We ran PBE0-D3(BJ) on r2SCAN+rVV10 geometries on one Ne atom in a-SiO₂ (at one cell's bottleneck, in a ring of 7 Si and 7 O atoms, centred 2.05 Å from the nearest atom of the undisturbed glass, closest contact Ne to O 2.49 Å) (remark: not checked against measurements; a learned potential made the glass) and found that its barrier to permeation (highest point of the easiest path through the glass, relative to the free gas) is 0.39 eV and its barrier to diffusion (highest point of the easiest path through the glass, relative to the lowest site) is 0.48 eV. We ran PBEsol (partly with r2SCAN force constants) + T-matrix and Boltzmann transport on Cl on As's site in cubic BAs (F-43m) (neutral, 2 unpaired electrons) (remark: the same calculation in r2SCAN missed its lab check; leaves out scattering by the defect's spin or reorientation; from a small supercell, whose images affect the defect strongly) and found that its threshold defect concentration (lowering the lattice thermal conductivity at 300 K by 10%) is 6.1e+17 cm⁻³ and its threshold defect concentration (lowering the lattice thermal conductivity at 300 K by 50%) is 6.1e+18 cm⁻³. When a Zn atom (neighbours O at 2.02, 2.04, 2.07, 2.11 and 2.13 Å; nearest metal Zn at 2.81 Å; 3.73 Å from the defect) at interstitial H (charge 0; as H on metal; nearest metals Zn at 1.7 Å, In at 2.1 Å, In at 2.5 Å, Zn at 2.9 Å and Zn at 3.0 Å) in amorphous In-Zn oxide (In:Zn = 1:2) is calculated with r2SCAN meta-GGA (remark: a learned potential made the glass; the structure isn't a minimum in HSE06; the isotropic part lacks core polarization; this form is never the stable one in HSE06), the isotropic ⁶⁷Zn hyperfine coupling is -9.9 MHz, the principal ⁶⁷Zn hyperfine value (smallest in size) is -7.9 MHz, the principal ⁶⁷Zn hyperfine value (middle in size) is -9.9 MHz and the principal ⁶⁷Zn hyperfine value (largest in size) is -11.9 MHz. We ran r2SCAN+rVV10//rev-vdW-DF2 on the reaction SiHCl* → SiCl* + H* on Ni/Si-terminated NiSi(010) (axes b < a < c) (remark: the same calculation in rev-vdW-DF2 missed its lab check; the saddle has no imaginary mode on a rigid slab) and found that its activation barrier from the adsorbed reactant is 0.41 eV. When magnesium replacing one host atom in the outermost plane of the molybdenum (110) surface is calculated with rev-vdW-DF2 (remark: this method missed its lab check on pure metals), the substitution energy (Mg taken from solid Mg, Mo returned to solid Mo) is -0.51 eV and the segregation energy (from the like site 4.4 Å deep, negative if this site is favored) is -1.26 eV. When the B–vacancy pair in cubic diamond (C) (charge -1, spin 1, about C3v symmetry, nucleus: C with 4 C at 1.50 to 1.55 Å, 1.5 Å from the atom with the most spin, mean of 6 alike) is calculated with HSE06 hybrid DFT, the isotropic ¹³C hyperfine coupling a is -6.97 MHz, the axial ¹³C hyperfine coupling b (A∥ = a + 2b) is 1.06 MHz, the net spin on the atom (in its Voronoi cell) is 0.003 electrons, the net s spin on the atom (in its PAW sphere) is -0.002 electrons and the net p spin on the atom (in its PAW sphere) is -0.008 electrons. We ran r2SCAN+rVV10 on the MoN/o-ZrO₂/MoN stack in short circuit ((001)-oriented Pca2_1 film, Mo-terminated (0001) electrodes) (8 cation planes thick, NiAs-type MoN strained to fit the film, abrupt single-domain model, polarization counted from cubic fluorite) (remark: the same calculation in HSE06 missed its lab check; the electrode is strained by up to 7.6%) and found that its electron barrier (interface that the polarization points away from) is 1.20 eV, its electron barrier (interface that the polarization points toward) is 1.90 eV, its hole barrier (interface that the polarization points away from) is 3.21 eV and its hole barrier (interface that the polarization points toward) is 2.51 eV. We ran transition-state theory with Eckart tunneling on ωB97M-V//ωB97X-D3(BJ) on the oxidative-addition channel of the gas-phase Ir(acac)(CO)₂ + SiH₂Cl₂ reaction leading to Ir(SiH₂Cl)(acac)Cl(CO)₂ (acac: acetylacetonate) (remark: this method missed its lab check on rates; part of the path wasn't followed, so the barrier may be higher; may be far slower at low pressure) and found that its log10 of the reaction probability per collision (100 °C, high-pressure limit) is -17.2, its log10 of the reaction probability per collision (200 °C, high-pressure limit) is -14.8, its log10 of the reaction probability per collision (300 °C, high-pressure limit) is -13.2 and its log10 of the reaction probability per collision (400 °C, high-pressure limit) is -12.1. When the reaction Sc-O + H2O → Sc-OH + H-O of one molecule with one Sc-O bond in a-Sc₂O₃ (at one 2.14 Å bond picked as typical, with the attacked Sc bonded to 6 O, and the leaving O to 4 Sc at angles of 97°, 98° and 118° to the bond, with the molecule beside it, before it reacts) is calculated with r2SCAN+rVV10 (remark: a learned potential made the glass; other bonds change too), the Bader charge of the attacked Sc is 2.06 e, the Bader charge of the leaving O is -1.39 e, the Bader charge of the molecule's O is -1.35 e and the Bader charge of the transferred H is 0.62 e. When CH₃C(N)NH* → CH₃C(N)N* + H* on Co(0001) is calculated with rev-vdW-DF2, the N-H distance in the transition state (breaking bond) is 1.43 Å, the magnitude of the transition state's imaginary frequency (rigid slab) is 1090 cm-1, the net Bader charge on the adsorbate in the transition state is -1.12 e and the zero-point correction to the forward barrier is -0.19 eV. When intact adsorbed InCl3 on pristine surface of amorphous InGaZnO₄ (coverage 0.86 per nm²) is calculated with r2SCAN on r2SCAN+rVV10 geometries (remark: one small patch, and a learned potential made the glass), the shift of the vacuum level by the adsorbate (relative to the adsorbate-free surface) is 0.33 eV. When the gas-phase reaction CuCp(vtms) → CuCp + SiMe3(vinyl) (vtms: vinyltrimethylsilane) is calculated with a collision-limit estimate on r2SCAN-D4//PBE0-D3(BJ) (remark: not checked against measurements), the log10 of an upper bound on the high-pressure rate constant in s⁻¹ (200 °C) is -6.8, the log10 of an upper bound on the high-pressure rate constant in s⁻¹ (300 °C) is -2.3 and the log10 of an upper bound on the high-pressure rate constant in s⁻¹ (400 °C) is 0.9.